formula & space group & system & functional & remark & result \\
\hline
ordered Zr0.5Ti0.5 & No. 187 & 3 + 3 superlattice & EAM (force field) & - & volume 20.6 Å³/atom \\
Cd2ZnSe3 & No. 156 & - & PBE+D3(BJ) & doubtful: it includes the strain energy of another functional's geometry & energy of formation -0.56 eV/atom \\